Compound; Case; Theory; Remark; ⁷¹Ga QCC (C_Q) [MHz]
low-density amorphous structure of InGaZnO4 at 4.75 grams per cubic centimetre; Ga atom (bonded to 4 O at 1.82 to 1.87 Å) (the higher in coupling of 2 such), defect-free, quenched sample 3; LAK on r2SCAN geometries; "such values missed their lab check; a learned potential made the glass"; 9.6